{"compound": "Cu4Al3", "space_group": "No. 166", "method": "EAM (force field)", "remark": "without LO-TO splitting", "highest zone-center phonon [cm-1]": 290}
{"compound": "Rh2Bi", "space_group": "Fm-3m", "method": "LDA", "density of states within about 0.4 eV of the Fermi level [states/eV per atom]": 0.548}
{"compound": "Mg2TaMoO6", "space_group": "R3", "method": "PW91", "remark": "not the ground state", "largest spin moment on one atom [μB]": 2.266}
{"compound": "HfGeTe4", "space_group": "No. 36", "method": "GGA-PBEsol", "formation energy [eV/atom]": -0.47}
{"compound": "ordered Ge0.5Si0.5O2 (100)", "space_group": "No. 113", "system": "d_slab = 4.3 Å", "method": "MACE-MPA-0 (machine-learned potential)", "surface energy [J/m2]": 0.88}
{"compound": "NbCrC (100)", "space_group": "No. 129", "system": "d_slab = 7.7 Å", "method": "SevenNet-l3i5 (machine-learned potential)", "surface energy [J/m2]": 2.87}
{"compound": "CdGeCl6", "system": "sheet", "method": "GGA-PBEsol", "electron effective mass [m_e]": 4.35}
{"compound": "HfTa2Si6", "space_group": "No. 21", "system": "neutral nitrogen interstitial, 36-atom cell, μ_i = μ_i(pure element)", "method": "r²SCAN", "formation energy [eV]": 0.79}